{"formula": "Ba2MnTcO6", "sg": "Pmn21", "xc": "r2SCAN+U", "ΔHf [eV atom⁻¹]": -2.5}
{"formula": "Li2PbOs2O7", "sg": "I4/mmm", "xc": "r2SCAN meta-GGA", "ΔHf [eV atom⁻¹]": -1.4}
{"formula": "Li2V7O9", "sg": "P-1", "xc": "r2SCAN meta-GGA", "ΔHf [eV atom⁻¹]": -2.4}
{"formula": "PtPdMn2", "sg": "P4/mmm, no. 123", "xc": "DFT (PBE)", "ΔHf [eV atom⁻¹]": -0.4}